DFT results

amorphous gallium zinc oxide with an atomic Ga:Zn ratio of 1:2, metal with a share of the trapped electrons at an O vacancy holding one H (charge -1; with two electrons trapped on metals) by LAK on r2SCAN geometries (remark: such values missed their lab check; a learned potential made the glass; some sites include a lasting rearrangement of the glass; most sites are probably less stable than at charge +1) -> ⁷¹Ga nuclear quadrupole coupling constant C_Q (mean absolute value, 4 sites with Ga in that position) 26.6 MHz, minimum magnitude of C_Q(⁷¹Ga) over 4 such Ga sites 20.8 MHz, greatest absolute value of e²qQ/h (C_Q) for ⁷¹Ga among 4 such sites occupied by gallium 34.0 MHz, 1σ spread in the absolute ⁷¹Ga quadrupole coupling constant C_Q across 4 sites where the atom is Ga 5.5 MHz
the reaction Al(C2H5)3* → Al(C2H5)2* + C2H5* on Al/Ni-terminated NiAl(110) precovered with 12.8 Al per nm², 0.94 nm² cell by harmonic transition-state theory on optB88-vdW//rev-vdW-DF2 (remark: the same calculation in rev-vdW-DF2 missed its lab check on clean surfaces' barriers; an adsorbed state may be short-lived; no saddle, as the path falls straight to the products; may be too fast, as any rise to the separated fragments isn't counted) -> log10(k_f/s⁻¹) at 200 °C 12.4, log10(k_f/s⁻¹) at 300 °C 12.4, log10(k_f/s⁻¹) at 400 °C 12.4
one Li adatom on free-standing graphene with a ring vacancy, i.e. six atoms of one hexagon missing by r2SCAN+rVV10 (remark: this method missed its lab check) -> E_sheet + E_free atom − E_sheet+atom at the most stable site 3.56 eV, adsorption energy at the most stable site relative to bulk Li, negative if more stable than the bulk -1.94 eV, most favorable site energy, adatom on the perfect sheet as reference -2.18 eV
three-step RhCl3/SiHCl3/H2 thermal ALD process for RhSi on Si-terminated RhSi(011) (MnP type, b < a < c setting), doses: 10 Pa for 2 s then 100 Pa for 10 s then 100 Pa for 10 s, with 5 s purges by a mean-field microkinetic model on r2SCAN+rVV10//rev-vdW-DF2 (worse than guessing on published processes) (remark: this model missed its lab check; growth from the precursor alone may be false; saturation is unsure, as dense layers rebuild the surface; no growth of RhSi; that may be false, as this functional puts deposition too far uphill; not yet steady) -> net Rh GPC at 100 °C 0.056 atoms/nm², net Si GPC at 100 °C 0.00 atoms/nm²